{"compound": "SiO2 on Si0.75Ge0.25(001) strained to Si", "system": "Si dangling bond (backed by two Si and one Ge, a model of the Pb1 centre) near the interface, 1.0 Å into the Si0.75Ge0.25 from interface 1, total charge 0, reaction: Si• + H2S → Si-SH + H", "method": "r2SCAN", "remark": "one path at one site in one model; an end point may not be fully relaxed; not checked against measurements", "energy of the initial state with respect to the neutral dangling bond plus free H2S [eV]": 0.05, "energy of the transition state with respect to the neutral dangling bond plus free H2S [eV]": 1.78}